{"compound": "amorphous phase of In-Ga-Zn-O with 3:1:2 cation stoichiometry", "system": "Zn atom (bonded to 4 O; 3.53 Å from the defect) at an O vacancy (charge 0; the missing O was bonded to 2 In and 1 Ga; nearest metals Ga at 1.5 Å, In at 1.8 Å, In at 2.5 Å, Ga at 3.4 Å and Zn at 3.5 Å)", "method": "r2SCAN meta-GGA", "remark": "not checked against measurements; a learned potential made the glass; with the core hole its sign may differ", "Zn 1s XPS binding energy shift (initial-state approximation) referenced to the mean of all Zn sites in the defect-free film [eV]": -0.32, "initial-state contribution to the Zn 1s binding energy shift, referenced to the same atom with no defect present [eV]": 0.01}
{"compound": "low-density amorphous structure of InGaZnO4 at 4.75 grams per cubic centimetre", "system": "Zn atom (bonded to 4 O; 3.01 Å from the defect) at interstitial H (charge -1; as H on metal; nearest metals Zn at 1.6 Å, In at 2.5 Å, Zn at 2.7 Å, Zn at 3.0 Å and In at 3.1 Å)", "method": "r2SCAN meta-GGA", "remark": "not checked against measurements; a learned potential made the glass; usually not the lowest form at this charge; includes a lasting rearrangement of the glass; without the cell's charged background, about 0.2 eV higher per unit of positive charge; with the core hole its sign may differ", "Zn 1s XPS binding energy shift (initial-state approximation) referenced to the mean of all Zn sites in the defect-free film [eV]": -0.50, "initial-state contribution to the Zn 1s binding energy shift, referenced to the same atom with no defect present [eV]": -0.22}
{"compound": "amorphous Ga-Zn-O with Ga:Zn = 1:5", "system": "Zn atom (bonded to 3 O and 1 H; to 4 O without the defect; 1.77 Å from the defect) at an O vacancy holding two H (charge 0; as two H on metals; the missing O was bonded to 2 Ga and 1 Zn; nearest metals Ga at 1.7 Å, Zn at 1.9 Å, Ga at 2.9 Å, Zn at 3.4 Å and Zn at 3.6 Å)", "method": "r2SCAN meta-GGA", "remark": "not checked against measurements; a learned potential made the glass; includes a lasting rearrangement of the glass; with the core hole its sign may differ", "Zn 1s XPS binding energy shift (initial-state approximation) referenced to the mean of all Zn sites in the defect-free film [eV]": 0.48, "initial-state contribution to the Zn 1s binding energy shift, referenced to the same atom with no defect present [eV]": 0.63}
{"compound": "amorphous In-Zn-O with In:Zn = 1:1", "system": "Zn atom (neighbours O at 1.85, 1.89 and 1.94 Å; nearest metal Zn at 2.93 Å; 2.16 Å from the defect) at an O vacancy (charge +2; the missing O was bonded to 1 In and 3 Zn; nearest metals Zn at 2.0 Å, Zn at 2.2 Å, Zn at 2.5 Å, In at 2.6 Å and Zn at 3.4 Å)", "method": "r2SCAN meta-GGA", "remark": "not checked against measurements; a learned potential made the glass; without the cell's charged background, about 0.2 eV higher per unit of positive charge; with the core hole its sign may differ", "Zn 1s XPS binding energy shift (initial-state approximation) referenced to the mean of all Zn sites in the defect-free film [eV]": 1.11, "initial-state contribution to the Zn 1s binding energy shift, referenced to the same atom with no defect present [eV]": 1.10}
{"compound": "amorphous In-Ga-Zn oxide (In:Ga:Zn = 1:3:6)", "system": "Zn atom (bonded to 4 O; 2.81 Å from the defect) at interstitial H (charge -1; as a hydroxyl; nearest metals Ga at 2.3 Å, Zn at 2.4 Å, Zn at 2.7 Å, Zn at 2.8 Å and In at 3.0 Å)", "method": "r2SCAN meta-GGA", "remark": "not checked against measurements; a learned potential made the glass; metals trap two of the electrons, and in HSE06 such forms are almost never as stable as charge +1; without the cell's charged background, about 0.2 eV higher per unit of positive charge; with the core hole its sign may differ", "Zn 1s XPS binding energy shift (initial-state approximation) referenced to the mean of all Zn sites in the defect-free film [eV]": -0.24, "initial-state contribution to the Zn 1s binding energy shift, referenced to the same atom with no defect present [eV]": 0.61}
{"compound": "amorphous phase of In-Ga-Zn-O with 2:1:2 cation stoichiometry", "system": "Zn atom (neighbours O at 1.99, 2.03, 2.06, 2.12 and 2.18 Å; nearest metal Ga at 2.90 Å), quenched structure 1, no defects", "method": "r2SCAN meta-GGA", "remark": "not checked against measurements; a learned potential made the glass", "Zn 1s XPS binding energy shift (initial-state approximation) referenced to the mean of all Zn sites in the defect-free film [eV]": -0.32}
{"compound": "amorphous phase of In-Ga-Zn-O with 2:1:1 cation stoichiometry", "system": "Zn atom (bonded to 4 O; 3.92 Å from the defect) at interstitial H (charge -1; as a hydroxyl; nearest metals Ga at 2.3 Å, Zn at 2.5 Å, In at 2.7 Å, In at 2.8 Å and Zn at 2.8 Å)", "method": "r2SCAN meta-GGA", "remark": "not checked against measurements; a learned potential made the glass; it may ionize in a larger cell; metals trap two of the electrons, and in HSE06 such forms are almost never as stable as charge +1; includes a lasting rearrangement of the glass; without the cell's charged background, about 0.2 eV higher per unit of positive charge; with the core hole its sign may differ", "Zn 1s XPS binding energy shift (initial-state approximation) referenced to the mean of all Zn sites in the defect-free film [eV]": -0.12, "initial-state contribution to the Zn 1s binding energy shift, referenced to the same atom with no defect present [eV]": 0.17}
{"compound": "amorphous phase of In-Ga-Zn-O with 1:1:2 cation stoichiometry", "system": "Zn atom (bonded to 4 O; 3.76 Å from the defect) at interstitial H (charge +1; as a hydroxyl; nearest metals Ga at 2.4 Å, Zn at 2.5 Å, Zn at 2.6 Å, Zn at 2.8 Å and Ga at 2.9 Å)", "method": "r2SCAN meta-GGA", "remark": "not checked against measurements; a learned potential made the glass; without the cell's charged background, about 0.2 eV higher per unit of positive charge; with the core hole its sign may differ", "Zn 1s XPS binding energy shift (initial-state approximation) referenced to the mean of all Zn sites in the defect-free film [eV]": 0.04, "initial-state contribution to the Zn 1s binding energy shift, referenced to the same atom with no defect present [eV]": -0.12}
{"compound": "amorphous In-Zn oxide (In:Zn = 1:3)", "system": "Zn atom (bonded to 4 O; to 3 O without the defect; 2.80 Å from the defect) at an O vacancy holding one H (charge +1; as H on metal; the missing O was bonded to 1 In and 3 Zn; nearest metals Zn at 1.9 Å, In at 2.1 Å, Zn at 2.3 Å, Zn at 2.8 Å and Zn at 3.2 Å)", "method": "r2SCAN meta-GGA", "remark": "not checked against measurements; a learned potential made the glass; without the cell's charged background, about 0.2 eV higher per unit of positive charge; with the core hole its sign may differ", "Zn 1s XPS binding energy shift (initial-state approximation) referenced to the mean of all Zn sites in the defect-free film [eV]": 0.57, "initial-state contribution to the Zn 1s binding energy shift, referenced to the same atom with no defect present [eV]": -0.30}
{"compound": "amorphous phase of In-Ga-Zn-O with 1:1:4 cation stoichiometry", "system": "Zn atom (bonded to 4 O; 3.82 Å from the defect) at an O vacancy holding one H (charge -1; as H on metal; the missing O was bonded to 1 In, 1 Ga and 2 Zn; nearest metals Zn at 1.6 Å, In at 1.6 Å, Zn at 2.1 Å, Zn at 2.4 Å and Ga at 2.9 Å)", "method": "r2SCAN meta-GGA", "remark": "not checked against measurements; a learned potential made the glass; it may ionize in a larger cell; metals trap two of the electrons, and in HSE06 such forms are almost never as stable as charge +1; without the cell's charged background, about 0.2 eV higher per unit of positive charge; with the core hole its sign may differ", "Zn 1s XPS binding energy shift (initial-state approximation) referenced to the mean of all Zn sites in the defect-free film [eV]": -0.17, "initial-state contribution to the Zn 1s binding energy shift, referenced to the same atom with no defect present [eV]": 0.02}
{"compound": "amorphous phase of In-Ga-Zn-O with 5:1:3 cation stoichiometry", "system": "Zn atom (bonded to 4 O; 3.56 Å from the defect) at interstitial H (charge +1; as a hydroxyl; nearest metals Zn at 2.2 Å, Ga at 2.5 Å, In at 2.7 Å, In at 2.7 Å and In at 2.7 Å)", "method": "r2SCAN meta-GGA", "remark": "not checked against measurements; a learned potential made the glass; the structure isn't a minimum in HSE06; without the cell's charged background, about 0.2 eV higher per unit of positive charge; with the core hole its sign may differ", "Zn 1s XPS binding energy shift (initial-state approximation) referenced to the mean of all Zn sites in the defect-free film [eV]": 0.25, "initial-state contribution to the Zn 1s binding energy shift, referenced to the same atom with no defect present [eV]": 0.07}
{"compound": "amorphous phase of In-Ga-Zn-O with 5:1:6 cation stoichiometry", "system": "Zn atom (bonded to 4 O; to 5 O without the defect; 2.39 Å from the defect) at an O vacancy (charge +2; the missing O was bonded to 2 In and 2 Zn; nearest metals Zn at 2.0 Å, Zn at 2.4 Å, In at 2.4 Å, In at 2.7 Å and Zn at 3.0 Å)", "method": "r2SCAN meta-GGA", "remark": "not checked against measurements; a learned potential made the glass; without the cell's charged background, about 0.2 eV higher per unit of positive charge; with the core hole its sign may differ", "Zn 1s XPS binding energy shift (initial-state approximation) referenced to the mean of all Zn sites in the defect-free film [eV]": 0.30, "initial-state contribution to the Zn 1s binding energy shift, referenced to the same atom with no defect present [eV]": 0.59}
{"compound": "amorphous In-Ga-Zn oxide (In:Ga:Zn = 10:1:1)", "system": "Zn atom (bonded to 5 O; 3.48 Å from the defect) at an O vacancy holding one H (charge +1; as H on metal; the missing O was bonded to 4 In; nearest metals In at 2.0 Å, In at 2.3 Å, In at 2.6 Å, In at 2.7 Å and Ga at 3.4 Å)", "method": "r2SCAN meta-GGA", "remark": "not checked against measurements; a learned potential made the glass; without the cell's charged background, about 0.2 eV higher per unit of positive charge; with the core hole its sign may differ", "Zn 1s XPS binding energy shift (initial-state approximation) referenced to the mean of all Zn sites in the defect-free film [eV]": -0.41, "initial-state contribution to the Zn 1s binding energy shift, referenced to the same atom with no defect present [eV]": 0.09}
{"compound": "amorphous phase of In-Ga-Zn-O with 1:3:2 cation stoichiometry", "system": "Zn atom (bonded to 4 O; to 5 O without the defect; 2.53 Å from the defect) at an O vacancy (charge +2; the missing O was bonded to 2 In, 1 Ga and 1 Zn; nearest metals Ga at 2.1 Å, In at 2.3 Å, Zn at 2.5 Å, In at 2.7 Å and Ga at 3.6 Å)", "method": "r2SCAN meta-GGA", "remark": "not checked against measurements; a learned potential made the glass; includes a lasting rearrangement of the glass; without the cell's charged background, about 0.2 eV higher per unit of positive charge; with the core hole its sign may differ", "Zn 1s XPS binding energy shift (initial-state approximation) referenced to the mean of all Zn sites in the defect-free film [eV]": 0.26, "initial-state contribution to the Zn 1s binding energy shift, referenced to the same atom with no defect present [eV]": 0.29}
{"compound": "amorphous phase of In-Ga-Zn-O with 1:2:1 cation stoichiometry", "system": "Zn atom (bonded to 5 O; to 4 O without the defect; 3.97 Å from the defect) at an O vacancy holding one H (charge -1; as H on metal; the missing O was bonded to 3 Ga; nearest metals Ga at 1.4 Å, Zn at 2.0 Å, Ga at 2.3 Å, Zn at 3.0 Å and Ga at 3.2 Å)", "method": "r2SCAN meta-GGA", "remark": "not checked against measurements; a learned potential made the glass; metals trap two of the electrons, and in HSE06 such forms are almost never as stable as charge +1; without the cell's charged background, about 0.2 eV higher per unit of positive charge; with the core hole its sign may differ", "Zn 1s XPS binding energy shift (initial-state approximation) referenced to the mean of all Zn sites in the defect-free film [eV]": -0.58, "initial-state contribution to the Zn 1s binding energy shift, referenced to the same atom with no defect present [eV]": -0.68}
{"compound": "amorphous phase of In-Ga-Zn-O with 2:2:1 cation stoichiometry", "system": "Zn atom (bonded to 4 O; to 5 O without the defect; 2.48 Å from the defect) at interstitial H (charge -1; as H on metal; nearest metals Ga at 1.6 Å, Ga at 2.4 Å, Zn at 2.5 Å, Zn at 3.0 Å and In at 3.5 Å)", "method": "r2SCAN meta-GGA", "remark": "not checked against measurements; a learned potential made the glass; usually not the lowest form at this charge; includes a lasting rearrangement of the glass; without the cell's charged background, about 0.2 eV higher per unit of positive charge; with the core hole its sign may differ", "Zn 1s XPS binding energy shift (initial-state approximation) referenced to the mean of all Zn sites in the defect-free film [eV]": 0.12, "initial-state contribution to the Zn 1s binding energy shift, referenced to the same atom with no defect present [eV]": -0.24}